rock-salt GaTe (Fm3̄m) by r2SCAN -> magnetic moment per atom 0.00 μB/atom
orthorhombic ZrTiN (Pmmn) by revTPSS -> magnetic moment per atom 0.00 μB/atom
rhombohedral HgGa₂Te₂ (R3̄m) by rev-vdW-DF2 -> magnetic moment per atom 0.00 μB/atom
orthorhombic Sc₂Ir₃Al (Cmmm) by r2SCAN -> magnetic moment per atom 0.00 μB/atom